## BaCu2HfS4 in I222, +2.4% uniaxial strain along [100]
r²SCAN results
lowest optical phonon at the zone centre (negative if imaginary): 24.34 cm⁻¹
mean electronic relative permittivity: 5.851
long-wavelength refractive index (mean over directions): 2.419

## inverse Heusler Mn<sub>2</sub>FeAl
MACE-MPA-0 (machine-learned potential) results
lowest optical phonon at the zone centre (negative if imaginary): 170.3 cm⁻¹

## chalcopyrite CdSnP2 in I-42d, +4.5% shear strain between [001] and [100]
r²SCAN results
lowest optical phonon at the zone centre (negative if imaginary): 59.46 cm⁻¹

## tetragonal magnesium iron nickel carbide MgFeNi₂C in P4/mmm, -1.5% strain applied along the [100] axis
MACE-MPA-0 (machine-learned potential) results
lowest optical phonon at the zone centre (negative if imaginary): 100.2 cm⁻¹

## indium bismuthide in P4/nmm, +1.6% (001) biaxial strain
GGA-PBEsol results
lowest optical phonon at the zone centre (negative if imaginary): 37.37 cm⁻¹

## NbNi<sub>2</sub> in Immm, (001)-plane biaxial strain: +3.6%, cell clamped out of plane
GGA-PBEsol results
lowest optical phonon at the zone centre (negative if imaginary): 145.2 cm⁻¹

## MgCdSn<sub>2</sub>Sb<sub>4</sub> in I-4
GGA-PBEsol results
lowest optical phonon at the zone centre (negative if imaginary): 33.32 cm⁻¹

## Sc<sub>4</sub>La<sub>3</sub>BiO<sub>12</sub> in P1, +1% (001) biaxial strain
r²SCAN results
lowest optical phonon at the zone centre (negative if imaginary): 33.78 cm⁻¹
mean electronic relative permittivity: 4.829
long-wavelength refractive index (mean over directions): 2.198

## GeS2 in I-42d, -1.5% biaxial strain in the (001) plane
LDA results
remark: doubtful: it relaxed to a cell whose proportions differ from the given one's by over 8%
lowest optical phonon at the zone centre (negative if imaginary): 96.56 cm⁻¹

## LuHCl in R-3m
r2SCAN+D3(BJ) results
lowest optical phonon at the zone centre (negative if imaginary): 66.75 cm⁻¹

## La<sub>4</sub>Ga<sub>2</sub>Al in R-3m
HSE results
lowest optical phonon at the zone centre (negative if imaginary): 55.71 cm⁻¹

## CdPtSn2O6 in Cmmm, at 1.5 GPa
r²SCAN results
lowest optical phonon at the zone centre (negative if imaginary): 66.33 cm⁻¹

## Ti<sub>2</sub>AlC in R3m
GGA-PBEsol results
lowest optical phonon at the zone centre (negative if imaginary): 167.7 cm⁻¹

## BaSrZnGe in Amm2
GGA-PBEsol results
lowest optical phonon at the zone centre (negative if imaginary): 76.11 cm⁻¹

## H<sub>2</sub>GaBr<sub>5</sub> in P1
rVV10 results
lowest optical phonon at the zone centre (negative if imaginary): 35.62 cm⁻¹

## InAlTe<sub>3</sub> in P2<sub>1</sub>/m, [010]–[001] shear strain: +3.6%
r2SCAN+D3(BJ) results
lowest optical phonon at the zone centre (negative if imaginary): 20.24 cm⁻¹